First-principles data

HSE12s predicts that AgSc4Zr (P4/mmm) (in the unit cell of MgSc4Zr) has a density of states N(E) averaged over approximately E_F ± 0.2 eV of 0.968 states/eV per atom.

HSE06 gives Ga3AlP4 (P-4m2) a calculated band-gap energy of 2.29 eV.

r2SCAN gives IrPdCuGa (F-43m) (remark: without LO-TO splitting) a top zone-centre optical mode of 212 cm-1.

HSE06 gives In2Al3Sb5 (I-4m2) (at 1 GPa) a lattice parameter a of 4.439 Å, a lattice constant c of 31.37 Å, a ρ of 4.940 g/cm^3, an average nearest-neighbour interatomic distance of 2.693 Å and a ⟨d⟩ from the Sb site to its 4 NNs of 2.719 Å.